Calculated properties

hydroxylated monoclinic HfO2(-111), with 2.3 terminal OH and 2.3 bridging OH per nm², after 3.1 exchanges per nm² of OH for Cl, one impact of a neutral 25 eV Ar atom, incident along the normal, on a line that passes 0.33 Å from Hf 1.4 Å below the top and 1.66 Å from O 0.9 Å below the top, slab at 0 K by r²SCAN molecular dynamics (remark: not checked against measurements; one trajectory, not a mean) → number of ruptured substrate bonds in the final configuration 0.00